r²SCAN run on Ca4MgSn5F30 (calcium magnesium tin fluoride) (No. 2) finished: electron band mass = 0.77 m_e
r2SCAN+rVV10 run on Cd7GdHg7LiSe8Te8 (No. 1) finished: enthalpy of formation = -0.53 eV atom⁻¹
r²SCAN run on ordered Sr1.25Ca0.75Nb2SiO7 (No. 1) finished: ρ = 4.86 g cm⁻³, E_compound − E_competing phases = 43 meV per atom
r²SCAN run on Al2Ca4Sb2Se3 (No. 194) finished: ρ = 3.85 g cm⁻³, E_compound − E_competing phases = 24 meV per atom, cohesive energy of the solid = 4.07 eV atom⁻¹
r2SCAN+rVV10 run on BeSiP2 (Pna21), (110) surface finished: surface energy per unit area = 1.22 J/m^2
r²SCAN run on Rh2NbAl intermetallic (No. 225) finished: magnetic moment per atom = 0.27 μB/atom
HSE06 run on La2FeGaO6 (lanthanum iron gallium oxide) (No. 155) finished: enthalpy of formation = -2.76 eV atom⁻¹
r2SCAN+rVV10 run on GeLa3Te2 (No. 139) finished: ρ = 6.27 g cm⁻³, E_compound − E_competing phases = 48 meV per atom, cohesive energy of the solid = 5.24 eV atom⁻¹, electronic DOS g(EF) = 0.47 per eV per atom
HSE06 run on Rb2Ba2SeS2 (R-3m) finished: enthalpy of formation = -1.72 eV atom⁻¹
HSE06 run on HgIn2P4S12 (No. 3) finished: computed energy gap including spin-orbit interaction = 2.18 eV
r²SCAN run on Zr2Ga3 intermetallic (No. 43), interstitial nitrogen atom (remark: in a cell of 20 atoms) finished: E_bind (single N interstitial) = 0.52 eV, ΔV_rel(N_i) = 11.3 Å^3
r²SCAN run on RbCaAu2As2 (rubidium calcium gold arsenide) (No. 187) finished: volume = 26.2 Å^3/atom
HSE06 run on LiGaAl2O2N2 (P21) finished: volume = 10.5 Å^3/atom
r2SCAN+rVV10 run on Ca4GeS3SeTe (No. 129) finished: computed band gap = 0.27 eV
rev-vdW-DF2 run on As8H6Ir8N2RuS10 (No. 14) finished: area-normalized exfoliation energy = 17.9 meV Å⁻²
r2SCAN+rVV10 run on Ba2MgIr2 intermetallic (No. 71) finished: enthalpy of formation = -0.18 eV atom⁻¹